Computed values

Calculations on Pt2Si (I4/mmm) with PBEsol with the coupling to phonons yield a linear specific heat coefficient of 2.21 mJ/(mol K²).
Calculations on NbAuZn (F-43m) with HSE yield a net magnetic moment μ of 0.0 Bohr magnetons per atom.
With phonons alone in r2SCAN, at 300 K, we obtain for LiSc2Be6P6 (P-31m) a r2SCAN electron mean free path at 300 K of 11.9 nm.
Calculations on NaZn4Sb3 (P63/mmc) with r²SCAN yield a formation energy from the elements of -0.2 eV per atom.
Calculations on Mg2Cu3Zn (R-3m) with r²SCAN yield a density of 5.84 g/cm^3, a decomposition energy ΔE_d (compound minus competing phases) of -6 meV per atom, an energy of cohesion of 2.94 eV per atom and a DOS at E_F of 0.36 per eV per atom.
With r2SCAN+rVV10 with independent particles and r2SCAN+rVV10's gap, at long wavelengths, we obtain for SrAs (P-62m) a long-wavelength birefringence in the independent-particle approximation of 0.766 and an independent-particle refractive index in the long-wavelength limit of 2.85.
With r2SCAN+rVV10, we obtain for 2H-WTe2 a density of 9.46 g/cm^3, a decomposition energy ΔE_d (compound minus competing phases) of 30 meV per atom and an energy of cohesion of 4.55 eV per atom. Experiment gives WTe2 (Pmn21) a density of 9.43 g/cm³.
With r2SCAN+rVV10, we obtain for Cs2PbCl6 (Fm-3m) a density of 4.10 g/cm^3, a decomposition energy ΔE_d (compound minus competing phases) of -67 meV per atom and an energy of cohesion of 3.08 eV per atom.
With HSE, we obtain for K2AgSbS3 (Cm) a formation energy from the elements of -0.8 eV per atom.
With r2SCAN+rVV10, we obtain for Zn(NH3)CN2 (Fdd2) a dn_avg/dP of 18.98 10⁻³ per GPa, a maximum stress-optic coefficient of 28.2 per TPa, a max. AOFM for longitudinal acoustic waves of 18.25 10⁻¹⁵ s³/kg and a largest Brillouin scattering figure of merit n⁷p²/ρv of 401.6 10⁻⁹ m² s/kg.
Calculations on LaIr2B2C (I4/mmm) with GGA-PBE yield a formation energy from the elements of -0.6 eV per atom.
With r²SCAN, we obtain for NaZnN (P4/nmm) a formation energy from the elements of 0.0 eV per atom.
With r²SCAN, we obtain for CaAg3O4 (Pm-3n) a formation energy from the elements of -1.0 eV per atom.
With strained cells' levels (r2SCAN, without spin-orbit coupling), we obtain for LaInI4 (C2/m) a deformation potential E_def of the valence band of 3.1 eV.
Calculations on Ba5Tl2In3Sn (P-6m2) with PBEsol with the coupling to phonons yield a linear specific heat coefficient of 16.18 mJ/(mol K²).
With r²SCAN, we obtain for Li2PtSn (F-43m) an average 700–1350 nm optical absorption per particle volume for a small spherical nanoparticle in water of 1.8 μm² per μm³ and an average 400–700 nm optical absorption per particle volume for a small spherical nanoparticle in water of 47.7 μm² per μm³.